At the PBE level, Zn4SeO3 [Amm2, No. 38] shows an energy relative to the composition-weighted average of ZnO and ZnSe in their P42/mnm forms of 134.2 meV per atom.